Calculated properties

crystal & space group & system & functional & remark & computed energy gap [eV] & experiment \\
\hline
SSb₂SeTe & P2₁/m & - & SCAN & doubtful: the gap is so narrow that the bands may be crossed or inverted & 0.13 & - \\
C₅Mo₂Si₂Ti & R3m & ε_biax = +1% in the (0001) plane & HSE06 hybrid DFT & - & 0.00 & - \\
Fe₂Gd₂Mn & Immm & external pressure of 5 GPa & v2-sregTM & - & 0.00 & - \\
CoPS & Pmn2₁ & uniaxial ε_[100] = +2%, ε⊥ = 0 & DFT (PBEsol) & - & 0.19 & unstrained CoPS (pyrite-type derivative, tetragonal): band gap 0.4 eV (298 K) \\